Simulation summary

Calculations on a Si• dangling bond, back-bonded to C, C and O, near the SiO₂/3C-SiC(001) interface (0.8 Å into the 3C-SiC from interface 2, total charge 0, reaction: Si• + H2 → Si-H + H) with HSE06 + transition-state theory with a kT/h prefactor (remark: one path at one site in one model; this method missed its lab check) yield a log10 of the zero-point-energy-corrected forward reaction frequency in Hz (s⁻¹) at 125 °C of -2.3 and a log10 of the zero-point-energy-corrected forward reaction frequency in Hz (s⁻¹) at 400 °C of 4.1.
With HISS + transition-state theory with a kT/h prefactor, we obtain for a Si dangling bond (backed by three Si) near the interface of HfSiO4 on Si(001) (0.6 Å into the Si from interface 1, the upper (001) face of Si against HfSiO4, total charge +1, reaction: Si-H + H on an anion → bare Si + H2) (remark: one path at one site in one model; the H2 is bound to the site; the reactants have a lower arrangement; the same calculation in HSE06 missed its lab check) a log10 of the zero-point-energy-corrected forward reaction frequency in Hz (s⁻¹) at 125 °C of 4.9 and a log10 of the zero-point-energy-corrected forward reaction frequency in Hz (s⁻¹) at 400 °C of 8.4.